Computed values

formula & space group & system & method & remark & result \\
\hline
RuAl & Pm-3m & step along [010] on the Al-ended (100) surface, unreconstructed, one layer high, from the vicinal (401) surface with terraces 11.9 Å wide, lowest-energy edge termination in PBEsol at midway chemical potentials, whose least coordinated atom is Al with 6 neighbours, with 0.5 more Al atoms per period than the crystal and its terraces would have & RPBE on rescaled PBEsol geometries & the same calculation in r2SCAN+rVV10 missed its lab check & E$_{step}$ per period (μ halfway between the pure-element limits) 885 meV; formation energy per unit length of step edge (chemical potentials centered between the pure-element bounds) 292.9 meV/Å; step formation energy per period in the Ru-rich limit (μ_Ru of pure Ru) 1199 meV; step formation energy per period in the Al-rich limit (μ_Al of pure Al) 570 meV \\
nickel monoaluminide (NiAl) & Pm$\bar{3}$m & step running parallel to [010] on Al-terminated (100) terraces, one-layer step without reconstruction, taken from a (501) vicinal with 14.3 Å terraces, most stable PBEsol edge at the centre of the chemical potential window, lowest coordination at Al (CN 8), 0.5 fewer Al per period along the step than bulk and terraces account for & LDA on rescaled PBEsol geometries & the same calculation in r2SCAN+rVV10 missed its lab check; not converged with the slab's thickness or the k-mesh & E$_{step}$ per period (μ halfway between the pure-element limits) 38 meV; formation energy per unit length of step edge (chemical potentials centered between the pure-element bounds) 13.4 meV/Å; step formation energy per period in the Ni-rich limit (μ_Ni of pure Ni) -317 meV; step formation energy per period in the Al-rich limit (μ_Al of pure Al) 393 meV \\